First-principles data

| formula | system | functional | result |
|---|---|---|---|
| Mo(NH₂)₃Cl···NH₃ precursor complex on the gas-phase protolysis pathway to Mo(NH₂)₄ + HCl | triplet state | ωB97X-D3(BJ) | distance between the Mo and Cl atoms whose bond is broken in the reaction 2.34 Å; MBO(Mo–Cl) for the bond broken during the reaction 0.85; distance between the H and N atoms whose bond is broken in the reaction 1.02 Å; MBO(H–N) for the bond broken during the reaction 0.97; Mo–N distance (bond formed in the reaction) 2.32 Å; Mayer bond order of the Mo–N bond formed in the reaction 0.32 |
| gas-phase insertion Mo((CH3)3CN)2Cl2 + SiCl2 → Mo((CH3)3CN)2(SiCl3)Cl | - | ωB97X-D3(BJ) | internuclear separation of the reacting Mo–Cl bond in the first reactant 2.29 Å; BO_Mayer(Mo–Cl) of the reacting bond in reactant 1 0.93; first reactant's Hirshfeld charge on molybdenum 0.70 e |
| gas-phase protolysis MoH2(EtCp)2 + HCl → MoH(EtCp)2Cl + H2 | - | ωB97X-D3(BJ) | Mo-Cl bond length in the first product (bond formed by the reaction) 2.46 Å; Mo–Cl Mayer bond order in the first product (new bond) 0.81; Mo Hirshfeld charge (first product) 0.43 e; new H-H bond length (product 2) 0.76 Å; order of the new H–H bond in the second reaction product from Mayer analysis 1.00 |
| Mo(NH₂)₂Cl₂···NH₃ precursor complex on the gas-phase protolysis pathway to Mo(NH₂)₃Cl + HCl | triplet state | ωB97X-D3(BJ) | distance between the Mo and Cl atoms whose bond is broken in the reaction 2.38 Å; MBO(Mo–Cl) for the bond broken during the reaction 0.94; distance between the H and N atoms whose bond is broken in the reaction 1.02 Å; MBO(H–N) for the bond broken during the reaction 0.95; Mo–N distance (bond formed in the reaction) 2.21 Å; Mayer bond order of the Mo–N bond formed in the reaction 0.49 |
| the gas-phase ligand exchange MoHCp(CO)3 + SiH2Cl2 → MoCpCl(CO)3 + SiH3Cl | - | ωB97X-D3(BJ) | Mo-Cl bond length in the first product (bond formed by the reaction) 2.48 Å; Mo–Cl Mayer bond order in the first product (new bond) 0.94; Mo Hirshfeld charge (first product) 0.35 e; new Si–H bond length in the second product 1.48 Å; Si-H Mayer BO (bond formed, product 2) 0.95; q_Hirshfeld(Si) in product 2 0.34 e |
| gas-phase reaction MoOCl₃ + H₂O₂ → MoO(OOH)Cl₂ + HCl | - | ωB97X-D3(BJ) | internuclear separation of the reacting Mo–Cl bond in the first reactant 2.24 Å; BO_Mayer(Mo–Cl) of the reacting bond in reactant 1 1.09; first reactant's Hirshfeld charge on molybdenum 0.76 e; H–O bond length (reacting bond, second reactant) 0.97 Å; Mayer bond order of the second reactant's reacting hydrogen–oxygen bond 0.98 |
| initial complex of MoHCl₃ with AlH₃ on the gas-phase ligand-exchange pathway to MoH₂Cl₂ + AlH₂Cl | triplet state | ωB97X-D3(BJ) | distance between the Mo and Cl atoms whose bond is broken in the reaction 2.24 Å; MBO(Mo–Cl) for the bond broken during the reaction 1.15; distance between the Al and H atoms whose bond is broken in the reaction 1.69 Å; MBO(Al–H) for the bond broken during the reaction 0.49; Mo–H distance (bond formed in the reaction) 1.85 Å; Mayer bond order of the Mo–H bond formed in the reaction 0.44 |